Computed values

DFT-r2SCAN run on P replacing Si at the NiSi2(111)/TiN(111) coincidence interface (Si-terminated NiSi2, Ti-terminated TiN), substitutional at the most loosely packed Si site, 0.88 nm² per solute, 7:12 supercell matching, rotation 10.9°, in-plane strain in TiN of -2.8% and -2.8% (remark: not checked against measurements; an idealized interface, with no sites tried inside the TiN) finished: segregation energy from a substitutional site in bulk NiSi2 (negative if bound) = -0.92 eV